HSE06 at r2SCAN's lattice run on monoclinic hafnium oxide in P2₁/c, No. 14, Sn–Si defect pair (Sn_Hf–Si_Hf), charge +1, C1 symmetry, local vibrational mode: the 2nd highest of 3 (remark: its lab check passed, but had no case like this) finished: harmonic wavenumber = 901 cm-1
r2SCAN+rVV10 run on α-cristobalite SiO2(101) with 4.9 single silanols per nm², band of the Mo-O stretch of OH bonded to Mo (one mode per cell) at the reacting site after the step O-MoCl4* + H2O + H2O → O-MoCl3(OH)* + HCl + H2O (earlier: MoCl5 binds at O-H and loses Cl as HCl), 1.6 nm² cell (remark: such values missed their lab check in r2SCAN+rVV10; the product may have lower forms) finished: harmonic wavenumber = 705 cm-1, harmonic wavenumber with D in place of H = 706 cm-1
ωB97X-D3(BJ) run on gaseous PbOF2⁺, doublet, cation of: difluorooxolead finished: harmonic wavenumber (mode 1 of 6 in ascending order) = 76 cm-1, harmonic wavenumber (mode 2 of 6 in ascending order) = 114 cm-1, harmonic wavenumber (mode 3 of 6 in ascending order) = 133 cm-1, harmonic wavenumber (mode 4 of 6 in ascending order) = 583 cm-1, harmonic wavenumber (mode 5 of 6 in ascending order) = 657 cm-1, harmonic wavenumber (mode 6 of 6 in ascending order) = 665 cm-1
rev-vdW-DF2 run on NH₂/NH-terminated β-Si₃N₄(0001) (6.0 NH₂ nm⁻², 6.0 NH nm⁻²), band of the scissor of NH2 bonded to two Si (one mode per cell) at the reacting site after the step N-MoCl4* + NH3 → N-MoCl3(NH2)* + HCl (earlier: MoCl5 binds at N-H and loses Cl as HCl; one surface proton had also moved), simulation cell of 1.5 nm² (remark: such values missed their lab check in r2SCAN+rVV10; the product may have lower forms) finished: harmonic wavenumber = 1551 cm-1
r2SCAN+rVV10 run on (2×1)-reconstructed Si(100) surface with each dimer atom capped by a single H, band of the antisymmetric C-H stretch of CH3 bonded to O (the lower in wavenumber of 2 such; 2 modes per cell) at the reacting site after the step Si-H* + Si(nPr)(OMe)3 → Si-Si(nPr)(OMe)2* + MeOH, simulation cell of 1.2 nm² (remark: the product may have lower forms) finished: harmonic wavenumber (intensity-weighted mean) = 3043 cm-1, anharmonic wavenumber (Morse estimate) = 2910 cm-1, harmonic wavenumber with D in place of H = 2255 cm-1
rev-vdW-DF2 run on Ge(100)-(2×1) surface made up of H–Ge–Ge–OH dimers with all OH groups on one side of the row, band of the rock of CH3 bonded to Si (the highest in wavenumber of 3 such; 3 modes per cell) at the reacting site after the step O-H* + SiMe3(NMe2) → O-SiMe3* + HNMe2, simulation cell of 1.3 nm² (remark: the product may have lower forms) finished: harmonic wavenumber (intensity-weighted mean) = 836 cm-1
HSE06 at r2SCAN's lattice run on 4H-silicon carbide, Si–C defect pair (Si_C–C_Si), 4H polytype, charge 0, Cs symmetry, local vibrational mode: the 3rd highest of 4, in a phonon gap (remark: its lab check passed, but had no case like this) finished: harmonic wavenumber = 730 cm-1
rev-vdW-DF2 run on hydroxylated (0001) surface of α-Al₂O₃ at a bridging OH coverage of 15.3 nm⁻², band of the O-H stretch of hydrogen-bonded OH bonded to two Al (one mode per cell) at the reacting site before the step O-H* + MoF6 → O-MoF5* + HF, simulation cell of 1.4 nm² (remark: such values missed their lab check in r2SCAN+rVV10) finished: harmonic wavenumber = 3429 cm-1
ωB97X-D3(BJ) run on gaseous B(SH)⁻, doublet, anion of: (sulfanyl)boron finished: harmonic wavenumber (mode 1 of 3 in ascending order) = 602 cm-1, harmonic wavenumber (mode 2 of 3 in ascending order) = 750 cm-1, harmonic wavenumber (mode 3 of 3 in ascending order) = 2192 cm-1